dehydrated a-SiO2 (strained, exposed Si sites, 1.4 free OH nm⁻²), C atom (bonded to 3 H and Si; C-Si 1.85 Å) of intact adsorbed SiMe3(NHSiMe3), coverage 0.69 per nm² by r2SCAN ΔSCF on r2SCAN+rVV10 geometries (remark: its lab check passed, but had no case like this; one small patch, and a learned potential made the glass; the surface is metastable, as it has a lower form) → C 1s binding energy (referenced to the vacuum level of the adsorbate-free surface, calibrated to one measured line) 289.87 eV
uncovered (0001) face of ruthenium, C atom (in C6H18N3Ti; bonded to 3 H and N; C-N 1.46 Å; one of 5 alike) of the adsorbed product of the step Ti(NMe2)4 → Ti(NMe2)3* + NMe2*, coverage 0.99 per nm² by PBEsol ΔSCF on r2SCAN+rVV10 geometries (remark: its lab check passed, but had no case like this; the product may have lower forms) → C 1s XPS peak position on a Fermi-referenced binding-energy scale calibrated with one measured line 285.31 eV
p(2×1)-O/Mo(110) (0.5 ML, threefold hollow), C atom (in C2H6Ga; bonded to 3 H and Ga; one of 2 alike) of reacted GaMe3 (split into C2H6Ga (on O) and CH3 (on Mo)), coverage 0.89 per nm² by RPBE ΔSCF on r2SCAN+rVV10 geometries (remark: its lab check passed, but had no case like this; other products may be lower) → C 1s XPS peak position on a Fermi-referenced binding-energy scale calibrated with one measured line 283.98 eV
pristine (-111) facet of m-HfO2, C atom (in C4F5; bonded to 2 C) of reacted hexafluorobutadiene (split into C4F5 (on Hf and O) and F (on Hf)), coverage 0.76 per nm² by r2SCAN ΔSCF on r2SCAN+rVV10 geometries (remark: its lab check passed, but had no case like this; other products may be lower) → C 1s binding energy (referenced to the vacuum level of the adsorbate-free surface, calibrated to one measured line) 290.45 eV